When NiW2O7 in P2/c is calculated with r2SCAN+U+rVV10, the heat of formation is -2.0 eV per atom. We ran r²SCAN on tetragonal CuScO in P4/nmm, tetragonal and found that its heat of formation is -1.9 eV per atom. Experimentally, Ta2N (hexagonal) has a formation enthalpy of -64.7 kcal/mol (298 K). When tetragonal Ta₂N in I4₁/amd, tetragonal is calculated with r²SCAN, the heat of formation is -0.9 eV per atom. We ran r²SCAN on BiAlO3 in Pca21 and found that its heat of formation is -2.3 eV per atom. We ran r2SCAN+U on orthorhombic ZrVO₃ in Pnma, orthorhombic and found that its heat of formation is -3.1 eV per atom. When tetragonal V₉InSn₂ in P4/mmm, tetragonal is calculated with r²SCAN, the heat of formation is -0.1 eV per atom. When triclinic CuTiO₂(SeO₃) in P1̄, triclinic is calculated with r2SCAN+rVV10, the heat of formation is -1.7 eV per atom. We ran r²SCAN on TaV2C2 in C2/m and found that its heat of formation is -0.6 eV per atom. We ran r²SCAN on rhombohedral In₃SnGeBiAs₂ in R3m, rhombohedral and found that its heat of formation is -0.2 eV per atom. When trirutile-type NiSb₂O₆ is calculated with r2SCAN+U, the heat of formation is -1.6 eV per atom. We ran r²SCAN on orthorhombic HfZr₂N₄ in Pnma, orthorhombic and found that its heat of formation is -1.8 eV per atom. We ran r²SCAN on hexagonal NbMn₄Rh₃ in P6̄m2, hexagonal and found that its heat of formation is -0.3 eV per atom.